Computed values

H-terminated Si(100)-(2×1), one H per dimer atom, etch step (*Si)2(*SiH)SiH + Cl2(g) → (*Si)2SiHCl + *SiHCl (Cl2 breaking the Si-Si dimer bond), lateral cell area of 1.18 nm²; HSE06-D3(BJ)//r2SCAN+rVV10 with a ωB97M-V cluster correction (remark: not checked against measurements); adsorption energy before reaction (negative if bound) -0.20 eV; ΔE_rxn (separated reactants → product) -3.60 eV
α-cristobalite SiO2(101) with 4.9 single silanols per nm², reaction O-HfCl3* + NH3 → O-HfCl2(NH2)* + HCl (co-reactant's ligand exchange; following O-H* + HfCl4 → O-HfCl3* + HCl; the grafted Hf is bonded to one O and one OH of the surface), 1.63 nm² cell; r2SCAN+rVV10 (remark: not checked against measurements); adsorption energy before reaction (negative if bound) -1.25 eV; E_rxn (separated products vs. separated reactants) 0.90 eV; E_rxn at the most stable site found (separated products vs. separated reactants) 0.82 eV; reaction energy ΔE, separated reactants → adsorbed products (before desorption) 0.55 eV; energy of desorption of the gaseous product 0.35 eV